Simulation summary

Task: estimate the HSE result for Mn on Al's site in wurtzite AlN (P63mc) (charge -1, spin 5/2, about C3v symmetry, nucleus: Mn with 4 N at 2.06 to 2.08 Å, part of the defect and with the most spin) (remark: transition-metal guests' couplings missed their lab check; the orbital term is left out, and may be large).
Answer: ⁵⁵Mn principal hyperfine coupling constant of smallest magnitude -107 MHz, ⁵⁵Mn A-tensor principal component (middle by magnitude) -107 MHz, largest-magnitude principal value of the ⁵⁵Mn hyperfine tensor -107 MHz and core-polarisation part of the ⁵⁵Mn Fermi contact term -222 MHz

Task: estimate the HSE result for the Au_Si–Mn_i pair in Si (charge 0, spin 2, about Cs symmetry, nucleus: Mn with 9 Si at 2.50 to 2.77 Å and 1 Au at 2.54 Å, part of the defect and with the most spin) (remark: transition-metal guests' couplings missed their lab check; sensitive to the k-mesh; rough, as it's sensitive to the k-mesh; the orbital term is left out, and may be large).
Answer: ⁵⁵Mn principal hyperfine coupling constant of smallest magnitude -53.6 MHz, ⁵⁵Mn A-tensor principal component (middle by magnitude) -60.4 MHz, largest-magnitude principal value of the ⁵⁵Mn hyperfine tensor -60.8 MHz and core-polarisation part of the ⁵⁵Mn Fermi contact term -252 MHz